DFT results

## methyl-terminated amorphous SiO2 with residual OH (2.8 Si-CH3 and 1.4 OH per nm²), a model of SiOCH, reaction O-H* + SiMe2(C2H4CF3)(NMe2) → O-SiMe2(C2H4CF3)* + HNMe2 (SiMe2(C2H4CF3)(NMe2) = (dimethylamino)dimethyl(3,3,3-trifluoropropyl)silane), 1.45 nm² periodic slab model
optB88-vdW//r²SCAN+rVV10 results
remark: r2SCAN+rVV10 missed its lab check on barriers; one patch of a glass that a learned potential made; the slab may have a lower form
activation barrier from the adsorbed state: 0.44 eV
transition-state level, with the zero of energy at the separated reactants: -0.72 eV

## hydrogen-terminated Si(001)-2×1 surface, in-plane strain +1.5% (positive = tensile), reaction Si2H6(g) + H* → SiH3* + SiH4(g) (exchange with a surface group; the molecule's Si atom gives one of its own H atoms to the leaving group, and takes the surface's) at a surface Si atom, 2.44 nm² simulation cell
RPBE//r²SCAN+rVV10 results
remark: not checked against measurements
activation energy from the adsorbed state: 1.58 eV
ΔE‡ measured from the infinitely separated reactants: 1.94 eV
reverse activation energy from an intermediate: 1.92 eV
overall reaction barrier, maximum energy rise from any state to a subsequent state, including product desorption: 1.94 eV